Computed values

| compound | space group | system | functional | result |
|---|---|---|---|---|
| B2 CoHf | Pm-3m | - | PBE | net spin moment 0.4 μ_B/atom |
| Pt2Pd3RuSi3 | Pm | -2.25% uniaxial strain along [100] | PBEsol | theoretical energy band gap 0.0 eV |
| MnCo3 | Pm-3m | on the lattice of MnZn3 | PBEsol | lowest ω_opt(Γ) (< 0 if imaginary) 92.57 cm^-1 |
| trigonal CdZnSSe | P3m1 | +2.4% biaxial strain in the (0001) plane, other dimensions held | PBE | ⟨σ_∥⟩ (tension positive) 2.680 GPa |